{"compound": "monoclinic Sr5Ca2", "space_group": "C2/c, no. 15", "method": "r2SCAN meta-GGA", "resistivity times mean free path along worst axis [×10⁻¹⁶ Ω m²]": 247}
{"compound": "La4YIn5", "space_group": "P4/mmm", "method": "r2SCAN meta-GGA", "resistivity times mean free path along worst axis [×10⁻¹⁶ Ω m²]": 57.6}
{"compound": "YRhGaAl4", "space_group": "P4/mmm", "method": "r2SCAN meta-GGA", "resistivity times mean free path along worst axis [×10⁻¹⁶ Ω m²]": 27.2}
{"compound": "WRh5Pt6", "space_group": "Immm", "method": "r2SCAN meta-GGA", "resistivity times mean free path along worst axis [×10⁻¹⁶ Ω m²]": 10.7}
{"compound": "tetragonal Sc2In3", "space_group": "P4/m, no. 83", "method": "r2SCAN meta-GGA", "resistivity times mean free path along worst axis [×10⁻¹⁶ Ω m²]": 22.4, "spin polarisation of current [%]": -17}
{"compound": "orthorhombic AuSi", "space_group": "Cmcm, no. 63", "method": "r2SCAN meta-GGA", "resistivity times mean free path along worst axis [×10⁻¹⁶ Ω m²]": 347}
{"compound": "monoclinic FePtTe4", "space_group": "P2/m, no. 10", "method": "r2SCAN+rVV10", "resistivity times mean free path along worst axis [×10⁻¹⁶ Ω m²]": 48.7}
{"compound": "monoclinic RhAu2Zn8", "space_group": "C2/m, no. 12", "method": "r2SCAN meta-GGA", "resistivity times mean free path along worst axis [×10⁻¹⁶ Ω m²]": 13.7}